Calculated properties

compound  symmetry  system  theory  result
ZnH2O2  -  sheet  r²SCAN  VBM depth below vacuum 4.03 eV
Y3Ge6N11  P4bm  -  HSE06@PBE  calculated band-gap energy 4.10 eV